Calculated properties

r2SCAN+U run on Sr2TaVO6 (space group I4/m, #87) finished: formation energy per atom = -3.25 eV per atom
r2SCAN meta-GGA run on ThNCl (space group P4/nmm) finished: formation energy per atom = -2.44 eV per atom
DFT (PBE) run on Ba2BiScO6 (space group Fm-3m, #225) finished: formation energy per atom = -2.41 eV per atom
DFT (PBEsol) run on Pb7Te6I2 (space group P1, #1) finished: formation energy per atom = -0.39 eV per atom
r2SCAN meta-GGA run on AgVWO6 (space group Cm) finished: formation energy per atom = -2.04 eV per atom
r2SCAN meta-GGA run on Sr3Al2Si3 (space group P-62m, #189) finished: formation energy per atom = -0.39 eV per atom
r2SCAN meta-GGA run on EuSiF6 (space group P-31c, #163) finished: formation energy per atom = -3.70 eV per atom
r2SCAN+rVV10 run on MnP2O7 (space group P21) finished: formation energy per atom = -2.25 eV per atom